Within r2SCAN+rVV10, the etch step *GeF2 + HF(g) → *GeF2-F + H (on 1 O) (HF splitting its H-F bond) on fluorinated rutile GeO2(110), with 5.6 terminal F and 5.6 bridging F per nm² (at a site with one Ge that starts bonded to O at 1.84, O at 1.84, O at 1.86, O at 1.86, F at 1.92 and F at 1.92 Å, 1.07 nm² cell) (remark: other bonds change too; sensitive to the slab's thickness; the product isn't quite the equation's) is found to have a zero-point energy correction to the reaction energy relative to the separated reactants of 0.15 eV.

Within one-shot HSE06 on r2SCAN+rVV10 orbitals and geometries, an M-phase (P21/c) HfO2 (-101) film with 16 layers of metal ions and vacuum on both sides (clean surface) (remark: this method missed its lab check; the k-mesh can miss a band edge) is found to have an IE from the bulk valence band edge (two-face mean) of 7.72 eV.

Cleavage along the (100) plane of Si (elemental silicon) (Fd-3m) (cleaved between atomic layers spaced 1.36 Å apart) was studied in r2SCAN+rVV10 on r2SCAN geometries (remark: not checked against measurements), where its ideal work of separation to form two surfaces relaxed with (1×1) periodicity equals 4.94 J m-2, its unrelaxed work of separation (both surfaces combined) equals 5.12 J m-2 and its maximum traction under rigid separation (estimated at the r2SCAN peak-traction opening) equals 34.1 GPa.

Within DFT-HSE06, a Li_Al center in CuAu-I Ga0.5Al0.5As (atomically ordered alloy) (remark: a further charge may be stable) is found to have a highest stable defect charge state of 0.00 e and a lower limit of the stable charge states of -2 e.

anatase TiO2:Sn (5 Sn_Ti per 8 f.u.) (one SQS supercell, lattice and ions fully relaxed) was studied in DFT (LDA) (remark: the same calculation in r2SCAN+rVV10 missed its lab check; these methods wrongly put other TiO2 phases below rutile), where its total energy with respect to the rutile phase equals 125.6 meV per formula unit.

Within HSE06 on r2SCAN geometries, an O atom (bonded to 3 In and 1 Ga; 2.75 Å from the defect) at an O vacancy (charge 0; the missing O was bonded to 3 In; nearest metals In at 1.8 Å, In at 1.8 Å, In at 2.1 Å, Ga at 3.6 Å and Zn at 3.7 Å) in amorphous In-Ga-Zn oxide (In:Ga:Zn = 3:1:2) (remark: such values missed their lab check; a learned potential made the glass) is found to have a NQCC C_Q for ¹⁷O of -2.92 MHz.

Within ωB97M-V/SMD//B3LYP-D4, the aqueous reaction H2O + H6N2O2Si2 (SMILES O[Si]1(O)N[SiH2]N1) → Si(OH)3(NHSiH2NH2) (in pure water, 1 M undissociated molecules, continuum solvation only) (remark: checked against only a few measurements) is found to have a ΔrG(25 °C) of -90.6 kJ mol⁻¹ and a reaction electronic energy of -129.6 kJ mol⁻¹.

Within CCSD(T)//PBE0-D3(BJ), the gas-phase reaction Hf(iBu)(OMe)3 → HfH(OMe)3 + Me2C=CH2 (remark: not checked against measurements) is found to have an enthalpy of activation at 298 K (one step) of 136.1 kJ mol⁻¹.

the pre-reaction complex of the gas-phase protolysis ZrCl4 + H2O2 → Zr(OOH)Cl3 + HCl (spin-zero state) was studied in ωB97X-D3(BJ), where its Zr–Cl separation for the bond that undergoes scission in the reaction equals 2.37 Å, its Zr-Cl MBO (bond broken on reaction) equals 0.96, its H–O separation for the bond that undergoes scission in the reaction equals 0.98 Å, its H-O MBO (bond broken on reaction) equals 0.93, its r(Zr–O) for the bond made in the reaction equals 2.38 Å and its Mayer bond order of the Zr–O bond formed in the reaction equals 0.29.

Within binary-encounter-Bethe (BEB) theory on Hartree-Fock orbitals with an ωB97M-V threshold, gaseous CuCl(C2H4) (name: chloro(ethylene)copper) (remark: not checked against measurements; Hartree-Fock's electronic state may differ from DFT's) is found to have a total electron ionization cross section at 10 eV of 0.128 Å², a total electron ionization cross section at 12 eV of 0.770 Å², a total electron ionization cross section at 15 eV of 1.90 Å², a total electron ionization cross section at 20 eV of 3.90 Å², a total electron ionization cross section at 30 eV of 6.98 Å² and a total electron ionization cross section at 50 eV of 9.90 Å².

C on Si's site next to O on N's site in β-Si3N4 (P63/m) (charge 0, spin 1/2, on the N site with 3 Si at a mean 1.73 Å, about Cs symmetry, nucleus: N with 1 C at 1.46 Å and 2 Si at 1.76 to 1.78 Å, 1.46 Å from the atom with the most spin, mean of 2 alike) was studied in DFT-HSE06, where its nitrogen-14 hyperfine interaction tensor eigenvalue closest to zero equals 2.52 MHz, its ¹⁴N principal hyperfine coupling constant (middle by magnitude) equals 2.74 MHz, its A(¹⁴N) principal value (largest in magnitude) equals 10.6 MHz and its core-polarization contribution to the ¹⁴N isotropic hyperfine coupling constant equals -1.35 MHz.

Within r2SCAN+rVV10, bis(ethylcyclopentadienyl)ruthenium adsorbed on a full inhibitor layer of acetylacetone (enol) (bound by Hacac + OH* → C5H7O2* + H2O; 2.0 per nm²) on a-TiO2 (4.1 OH/nm²) (simulation cell cross-section 1.46 nm²) (remark: one patch of a glass that a learned potential made) is found to have a shortest distance from the molecule's C to the surface's H of 2.21 Å, a height of the precursor Ru atom above the topmost heavy atom of the undisturbed layer of -0.5 Å and a net charge of the adsorbed molecule by Bader charge analysis of 0.03 e.

An O atom (neighbours In at 2.06 Å (which has 6 O), In at 2.07 Å (5 O), In at 2.09 Å (5 O)) in amorphous phase of InGaZnO4 (3 K/ps quench) (defect-free quenched configuration #2, spectral broadening 1 eV, measured ZnO peak used as the energy calibration standard) was studied in r2SCAN with a full core hole (remark: not checked against measurements; a learned potential made the glass), where its σ_peak (O K-edge absorption, 1st of 5 peaks) equals 0.75 Mb, its σ_peak (O K-edge, 2nd of 5 peaks) equals 0.88 Mb, its photoabsorption cross-section σ at the 3rd of 5 O K-edge peaks equals 0.90 Mb, its O K-edge NEXAFS peak height (absolute cross section, 4th of 5 peaks) equals 0.47 Mb and its O K-edge NEXAFS peak height (absolute cross section, 5th of 5 peaks) equals 0.37 Mb.

Within PBE0-D3(BJ)//ωB97X-D3(BJ), the gas-phase dissociative electron attachment e⁻ + MoCl(NCMe) → Mo(NCMe) + Cl⁻ (NCMe: acetonitrile) (remark: not checked against measurements; a ground state's spin is unsure) is found to have a 0 K thermochemical limit for the reaction of 0.98 eV.

the gas-phase dissociative ionization e⁻ + SiF3(Me-amd) → SiF2(Me-amd)⁺ + F + 2 e⁻ (Me-amd: N,N'-dimethylacetamidinato) was studied in r2SCAN-D4//ωB97X-D3(BJ) (remark: not checked against measurements), where its 0 K thermochemical limit for the reaction equals 11.71 eV.

Within TASK on r2SCAN geometries, InGaZnO4 (R3m) containing 3.1×10²¹ cm⁻³ of W_Ga defects (25% of Ga sites) (ordered uncharged dopants of point symmetry m, crystal with separate gallium and zinc layers, r2SCAN-optimized lattice of the undoped material, spin-orbit effects ignored) (remark: not checked against measurements; another form is close in energy, and other methods may prefer it; dopant states pin the Fermi level, so the carrier count is an estimate) is found to have a mean energy of the third-lowest majority-spin W d level in the conduction band (above the valence band edge) of 4.10 eV, a bottom of the third-lowest majority-spin W d level in the conduction band (above the valence band edge) of 3.60 eV, a top of the third-lowest majority-spin W d level in the conduction band (above the valence band edge) of 4.42 eV, a filling of the third-lowest majority-spin W d level in the conduction band of 0.0 % and a share on W of the third-lowest majority-spin W d level in the conduction band of 62 %.

the gas-phase dissociation GaMe(NHMe)⁻ → GaMe + NHMe⁻ was studied in ωB97M-V//ωB97X-D3(BJ) (remark: not checked against measurements), where its dissociation energy at 0 K equals 2.57 eV.

Within r2SCAN ΔSCF on r2SCAN+rVV10 geometries, an N atom (bonded to 2 N) of intact adsorbed benzotriazole on a-Al2O3 (7.2 OH/nm²) (at a coverage of 0.90/nm²) (remark: not checked against measurements; one small patch, and a learned potential made the glass; the surface is metastable, as it has a lower form) is found to have a core-level N 1s binding-energy shift (relative to N bonded to 2 N in gaseous benzotriazole) of -0.01 eV, an initial-state part of the N 1s shift (relative to N bonded to 2 N in gaseous benzotriazole) of 1.04 eV and a final-state (screening) part of the N 1s shift (relative to N bonded to 2 N in gaseous benzotriazole) of -1.05 eV.

Within harmonic transition-state theory on RPBE//rev-vdW-DF2, *CH2CO → *CH2C + *O over Ni(111) is found to have a lg(k_fwd/s⁻¹) at 200 °C of 1.3, a lg(k_fwd/s⁻¹) at 300 °C of 3.3, a lg(k_fwd/s⁻¹) at 400 °C of 4.7, a lg(k_rev/s⁻¹) at 300 °C, site-normalised, unit coverages of 0.1 and a log₁₀ of the surface reaction probability per collision from the gas phase at 300 °C of -11.0.

HfCp(NMe2)3 adsorbed on bare bixbyite Y2O3(111) (molecular adsorption, coverage 0.52 nm⁻²) was studied in r2SCAN+rVV10, where its shortest C_ads–Y_surf bond distance equals 3.05 Å, its shortest N_ads–Y_surf bond distance equals 2.49 Å, its shortest Hf_ads–O_surf bond distance equals 2.03 Å, its largest change in d(Hf–N) from the free to the adsorbed molecule equals 0.278 Å, its largest change in d(Hf–C) from the free to the adsorbed molecule equals -0.043 Å and its largest change in d(C–N) from the free to the adsorbed molecule equals -0.025 Å.

A Ru_Ga center in 3C-gallium monophosphide (net magnetization 2 μB (q = -1), 3 μB (q = -2)) was studied in DFT-HSE06 (remark: the spin is unsure; such values missed their lab check), where its emission bandwidth at 0 K for electron capture by a center of charge -1 equals 0.14 eV and its PL band width W(0 K) for hole capture by the -2 state equals 0.15 eV.

An O atom (bonded to 3 In and 1 Zn; 2.08 Å from the defect) at interstitial H (charge -1; as a hydroxyl; nearest metals Zn at 2.7 Å, In at 2.7 Å, In at 2.8 Å, Zn at 2.8 Å and In at 3.0 Å) in amorphous In-Zn oxide (In:Zn = 1:1) was studied in HSE06 on r2SCAN geometries (remark: such values missed their lab check; a learned potential made the glass; it may ionize in a larger cell; metals trap two of the electrons, and in HSE06 such forms are almost never as stable as charge +1; includes a lasting rearrangement of the glass), where its NQCC C_Q for ¹⁷O equals 1.99 MHz.

Within r2SCAN on PBEsol geometries, atomic site-swapping disorder in CuAl2 (copper dialuminide) (I4/mcm) (degree of long-range order η = 0.74, 1 for perfect order, 0 for a random alloy) is found to have a density of states at the Fermi level of 0.31 states/(eV atom) and a per-atom energy increase over the pristine crystal of 0.068 eV/atom.

Within rev-vdW-DF2, the reaction cyclo[C(CHCH2)CHCHCHCH]* + O* → cyclo[C(CHCH)CHCHCHCH]* + OH* on Co(0001) (remark: not checked against measurements) is found to have a reaction energy E_rxn, non-interacting separate adsorbates of 0.29 eV.